First-principles data

In4GaP3As2 (space group Cm), neutral P-on-As antisite (next to 4 In), 30-atom cell, from the pure elements | DFT-PBEsol | energy of formation -0.08 eV
Sn$_{3}$La$_{5}$ (space group P6$_{3}$/mcm), neutral missing tin atom ($\mathrm{v_{Sn}}$), 32-atom cell, La-rich | DFT (LDA) (remark: doubtful: it includes the strain energy of another functional's geometry) | energy of formation 1.35 eV
NaCl-type GaTe, neutral missing tellurium atom ($\mathrm{v_{Te}}$), 32-atom cell, Ga-rich | PET-OMat-S (machine-learned potential) | energy of formation 0.62 eV
Ga$_{2}$In$_{2}$SSe$_{3}$ (space group P3m1), neutral selenium-on-sulfur antisite defect ($\mathrm{Se_{S}}$), under +1% of biaxial strain in the (0001) plane (on the ordered crystal's own axes), 32-atom cell, from the pure elements | r2SCAN+D4+SOC (remark: doubtful: it includes the strain energy of another functional's geometry) | energy of formation 0.08 eV
InAl4P3As2 (space group R3m), neutral Al-on-P antisite (next to 3 Al and 1 In), 40-atom cell, from the pure elements | PET-OMat-S (machine-learned potential) | energy of formation 3.32 eV
W2SSe3 (space group P3m1), neutral Se-on-W antisite (next to 6 Se), 24-atom cell, from the pure elements | PBE+D3(BJ) | energy of formation 5.04 eV
beta-Si$_{3}$N$_{4}$ (space group P6$_{3}$/m), neutral missing silicon atom ($\mathrm{v_{Si}}$), 28-atom cell, Si-rich | DFT (LDA) | energy of formation 12.42 eV
CoIrRu (space group P3m1), neutral ruthenium-on-cobalt antisite defect ($\mathrm{Ru_{Co}}$), 27-atom cell, from the pure elements | DFT-r2SCAN (remark: doubtful: it includes the strain energy of another functional's geometry) | energy of formation 0.36 eV